[ωB97X-D3(BJ)] gaseous SiFBr2I⁺, doublet, cation of: dibromofluoroiodosilane: Hirshfeld spin density on F = 0.00, lowest spin population on an individual bromine atom from Hirshfeld analysis = 0.00, most positive spin population of an individual bromine atom from Hirshfeld analysis = 0.28, Hirshfeld spin density on I = 0.72
[ωB97X-D3(BJ)] gaseous SiOF(OH)⁻, doublet, anion of: fluoro(hydroxo)oxosilicon: Hirshfeld spin density on F = 0.07, Hirshfeld spin population of the OH ligand = 0.09